Calculated properties

## the gas-phase dissociative ionization e⁻ + RuH3 → RuH2 + H⁺ + 2 e⁻
ωB97M-V//ωB97X-D3(BJ) results
remark: not checked against measurements
thermochemical threshold at 0 K: 15.96 eV

## gas-phase dissociative electron attachment e⁻ + InMe(dmp) → In(dmp) + CH3⁻, dmp: 3-dimethylaminopropyl
r2SCAN-D4//ωB97X-D3(BJ) results
remark: not checked against measurements
thermochemical threshold at 0 K: 1.34 eV